Compound & Space group & Method & Result \\
\hline
orthorhombic Pt2BiSb & Pbcm & r2SCAN+rVV10 & bulk modulus 134 GPa \\
TaMo4 & I4/m & r²SCAN & ΔE_f -0.11 eV atom⁻¹ \\
tetragonal Li7BiTe2 & I4/mmm & r2SCAN+rVV10 & bulk modulus 28 GPa \\
tetragonal Be2BPN4 & I-4 & r²SCAN & theoretical smallest valence-to-conduction band separation at the same k-point 4.39 eV \\